crystal  symmetry  functional  remark  result
rhombohedral Na2MnCl6 (sodium manganese chloride)  R-3  r²SCAN+U+rVV10  -  mn* parallel to the (001) plane 2.6 m₀; conduction-band effective mass along c 1.4 m₀
MgVP2O7  P-1  r²SCAN+U  -  hole mass mh at 12 degrees from [1−10] 31 m₀; hole effective mass along [110] 47 m₀
monoclinic Cu2AsCl6  C2/c  r²SCAN+U+rVV10  -  Cu local moment 0.31 μ_B
monoclinic BaGd2Si2S8  Cc  r²SCAN  -  cell volume per atom 24 Å^3/atom
monoclinic SrCaY2S4 (strontium calcium yttrium sulfide)  P2/m  r²SCAN  -  average QTAIM atomic volume of Sr 17.8 Å^3; average QTAIM atomic volume of Ca 13.7 Å^3; average QTAIM atomic volume of Y 15.5 Å^3; average QTAIM atomic volume of S 30.1 Å^3
CaRhGe3  I4mm  r²SCAN  -  nearest-neighbour bond length d(Rh–Ge) 2.38 angstrom; nearest-neighbour bond length d(Ca–Ge) 3.22 angstrom
triclinic K2MnInCl6 (potassium manganese indium chloride)  P-1  r²SCAN+U+rVV10  -  electric field gradient Vzz at Mn -2.40 ×10²¹ V/m²; quadrupole asymmetry parameter for manganese 1; abs(CQ) for Mn 19.2 MHz; highest NQR transition frequency for Mn 5.07 MHz
Nb4AlC2S  P-6m2  r²SCAN  metallic, and in good metals electrons carry most of the heat  Pugh's ratio B/G 1.60; longitudinal sound velocity vL 7.22 km/s; transverse sound velocity 4.22 km/s; Debye sound velocity vD 4.68 km/s; ΘD 575 K; amorphous limit of the lattice thermal conductivity 1.5 W/(m·K)